DFT results

reaction Ru(tmm)* + O* → Ru* + CH2C(CH2)CH2O* on Ru(0001), tmm: trimethylenemethane; rev-vdW-DF2 (remark: the saddle is only one stage's, and another may be higher; a much lower path may exist; DFT didn't follow the whole path); Ru-C distance in the transition state (breaking bond): 2.11 Å; C-O distance in the transition state (forming bond): 1.89 Å; magnitude of the transition state's imaginary frequency (rigid slab): 431 cm-1; net Bader charge on the adsorbate in the transition state: -0.89 e; zero-point correction to the forward barrier: 0.03 eV